DFT results

manganese ditelluride (MnTe₂) in R3̄m; r2SCAN+rVV10; lightness (L*) 73; colour parameter a* -3; CIELAB b* (+ yellow, − blue) 3; C*_ab 4